Calculations on Ti2AlSi (#123) with N12 yield a density of states within about 0.2 eV of the Fermi energy of 0.632 states/eV per atom, an average Fermi velocity of 4.804 10⁵ m/s, a G_VRH of 91.61 GPa, a Young's modulus (Voigt–Reuss–Hill average) of 223.3 GPa, a C11 of 201.5 GPa and a C12 of 103.3 GPa.
With HSE06, we obtain for HfTi2Ga (P4/mmm) a density of states within about 0.2 eV of the Fermi energy of 0.629 states/eV per atom.
With r2SCAN, we obtain for GeB (#45) (at the lattice parameters of GeC) a density of states within about 0.2 eV of the Fermi energy of 0.280 states/eV per atom.
Calculations on SnGe2 (Pnnm) with HSE06 yield a density of states within about 0.2 eV of the Fermi energy of 0.304 states/eV per atom.
With TASK, we obtain for MgSn2HgSe4 (#10) a density of states within about 0.2 eV of the Fermi energy of 0.184 states/eV per atom.
Calculations on Hf2ZnN (P63/mmc) with revTPSS yield a density of states within about 0.2 eV of the Fermi energy of 0.393 states/eV per atom.
Calculations on PdNb2S4Se2 (#12) (+1% [010] uniaxial strain, lateral dimensions fixed) with OFR2 yield a density of states within about 0.2 eV of the Fermi energy of 0.174 states/eV per atom.
With r2SCAN, we obtain for TiS (#194) (shear strain of +1.5% between the [11-20] and [1-100] directions) a density of states within about 0.2 eV of the Fermi energy of 0.608 states/eV per atom, an average Fermi velocity of 2.736 10⁵ m/s, a strain-induced change in total energy of 0.383 meV/atom and a shear stress σs of 0.719 GPa.
Calculations on HfNb2Te6 (#162) with SCAN+rVV10 yield a density of states within about 0.2 eV of the Fermi energy of 0.583 states/eV per atom.
With optB88-vdW, we obtain for MoSi2-type Au2Al a density of states within about 0.2 eV of the Fermi energy of 0.237 states/eV per atom and an average Fermi velocity of 11.73 10⁵ m/s.
Calculations on Ti5W (P-1) with r2SCAN yield a density of states within about 0.2 eV of the Fermi energy of 1.199 states/eV per atom.
With LDA, we obtain for Pt2AuZn3 (#123) (3 GPa) a density of states within about 0.2 eV of the Fermi energy of 0.257 states/eV per atom.
With MS2, we obtain for Ta2Si3C4Ge (#119) (biaxially strained by -4.5% in the (110) plane) a density of states within about 0.2 eV of the Fermi energy of 0.512 states/eV per atom.
Calculations on MgNb2Ru3 (#123) with LDA (remark: doubtful: the average over energy may be far from the value at the Fermi level itself, and can even change the other way) yield a density of states within about 0.2 eV of the Fermi energy of 0.464 states/eV per atom.
Calculations on MgYCu3Ag (#160) with PBEsol yield a density of states within about 0.2 eV of the Fermi energy of 0.476 states/eV per atom, a G_VRH of 45.58 GPa, a Young's modulus (Voigt–Reuss–Hill average) of 119.0 GPa, a C11 of 167.4 GPa, a C12 of 67.25 GPa and a C13 of 69.96 GPa.
Calculations on CaAg2Ge2 (#139) (under uniaxial strain of +2% in the [110] direction) with LDA yield a density of states within about 0.2 eV of the Fermi energy of 0.298 states/eV per atom.
With rMS-RPBEl, we obtain for LaIr2 (#227) (at the lattice parameters of NdIr2) a density of states within about 0.2 eV of the Fermi energy of 0.581 states/eV per atom.
Calculations on CaCo2SiSb (#107) (biaxially strained by -2.4% in the (001) plane) with HSE06 yield a density of states within about 0.2 eV of the Fermi energy of 0.238 states/eV per atom, a strain-induced change in total energy of 12.55 meV/atom and an average in-plane stress (σxx + σyy)/2 (tensile > 0) of -5.225 GPa.
Calculations on Ta4W (#166) (under uniaxial strain of -1.5% in the [11-20] direction) with r2SCAN yield a density of states within about 0.2 eV of the Fermi energy of 1.014 states/eV per atom, a strain-induced change in total energy of 2.130 meV/atom and an axial stress under uniaxial loading (tensile positive) of -2.805 GPa.
With PBEsol, we obtain for Mg2Zr2Ag (#139) a density of states within about 0.2 eV of the Fermi energy of 0.627 states/eV per atom, a G_VRH of 34.74 GPa, a Young's modulus (Voigt–Reuss–Hill average) of 89.73 GPa, a C11 of 122.8 GPa, a C12 of 34.08 GPa and a C13 of 55.54 GPa.
With vdW-DF-cx, we obtain for Ta2WTi (#225) a density of states within about 0.2 eV of the Fermi energy of 1.444 states/eV per atom and an average Fermi velocity of 4.667 10⁵ m/s.
With SCAN, we obtain for Mg3Sc3Zn2Al (#189) (remark: doubtful) a density of states within about 0.2 eV of the Fermi energy of 0.626 states/eV per atom.
Calculations on TiNbMo4 (#216) with HSE06 yield a density of states within about 0.2 eV of the Fermi energy of 0.475 states/eV per atom, a G_VRH of 75.58 GPa, a Young's modulus (Voigt–Reuss–Hill average) of 204.6 GPa, a C11 of 312.1 GPa, a C12 of 192.6 GPa and a C44 of 88.42 GPa.
Calculations on Ru2Ni (#164) (biaxially strained by +2.4% in the (0001) plane) with HISS yield a density of states within about 0.2 eV of the Fermi energy of 0.916 states/eV per atom and an average Fermi velocity of 5.155 10⁵ m/s.
With PBEsol, we obtain for NbRuPdCu (#47) a density of states within about 0.2 eV of the Fermi energy of 0.270 states/eV per atom and an average Fermi velocity of 4.480 10⁵ m/s.
Calculations on ZrV2N (#129) (at the lattice parameters of ZrTa2N) with WC yield a density of states within about 0.2 eV of the Fermi energy of 1.000 states/eV per atom.
Calculations on RuPdInGa (#47) with PBEsol yield a density of states within about 0.2 eV of the Fermi energy of 0.393 states/eV per atom, an average Fermi velocity of 5.350 10⁵ m/s, a G_VRH of 58.85 GPa, a Young's modulus (Voigt–Reuss–Hill average) of 158.9 GPa, a Drude plasma energy ħω_p averaged over directions of 4.879 eV and a ρ0λ averaged over transport directions of 13.88 10⁻¹⁶ Ω m².
With HISS, we obtain for SrMgAg2 (#166) a density of states within about 0.2 eV of the Fermi energy of 0.415 states/eV per atom and an average Fermi velocity of 8.780 10⁵ m/s.
Calculations on Ti4CoCu3 (P4mm) with LAK yield a density of states within about 0.2 eV of the Fermi energy of 0.739 states/eV per atom.
Calculations on AgLaCuGa2 (#119) with PBEsol yield a density of states within about 0.2 eV of the Fermi energy of 0.566 states/eV per atom, a G_VRH of 31.73 GPa, a Young's modulus (Voigt–Reuss–Hill average) of 85.32 GPa, a C11 of 147.2 GPa, a C12 of 46.06 GPa and a C13 of 79.26 GPa.
Calculations on Ca2PtRh3 (#166) with r2SCAN yield a density of states within about 0.2 eV of the Fermi energy of 0.748 states/eV per atom, a Drude plasma energy ħω_p averaged over directions of 4.736 eV, a ħω_p,ab of 4.753 eV, an unscreened plasma frequency along c of 4.703 eV, a ρ0λ averaged over transport directions of 11.84 10⁻¹⁶ Ω m² and a product of resistivity and electron mean free path in the ab plane of 11.72 10⁻¹⁶ Ω m².
With r²SCAN-L, we obtain for Mo2Co3Ni (P-6m2) a density of states within about 0.2 eV of the Fermi energy of 1.028 states/eV per atom, a spin polarization near EF of -22.72 % and a largest single-site spin moment (m_max) of 1.409 Bohr magnetons.